Simulation summary

Q: What does r2SCAN+rVV10 give for the band of the Mo-Cl stretch of Cl bonded to Mo (mixed with the skeletal bend at Mo bonded to three Cl and two O; one mode per cell) at the reacting site before the step O-MoOCl3* + H2S → O-MoOCl2(SH)* + HCl (earlier: MoOCl4 binds at O-H and loses Cl as HCl) on SiO2(101) (α-cristobalite, 4.9 single silanols/nm²) (1.6 nm² surface cell) (remark: such values missed their lab check in r2SCAN+rVV10; less sure, as it couples to atoms that were held)?
A: The harmonic wavenumber is 323 cm-1 and the harmonic wavenumber with D in place of H is 322 cm-1.